DFT results

DFT-HSE06 predicts that BiNiO4 (space group I41md) has a calculated least direct gap of 1.54 eV, a density of 7.89 g/cm³ and an energy above competing phases of 185 meV/atom.

DFT-HSE06 gives Zr4O5N2 (space group I4cm) a calculated least direct gap of 3.74 eV and a calculated band gap with spin-orbit coupling of 3.59 eV.

HSEsol gives PbSnTe2 (space group P4/mmm) a calculated least direct gap of 0.17 eV, a density of 7.47 g/cm³ and an energy above competing phases of 7 meV/atom.

DFT-HSE06 gives KLaW2O8 (space group C2/m) a calculated least direct gap of 5.26 eV.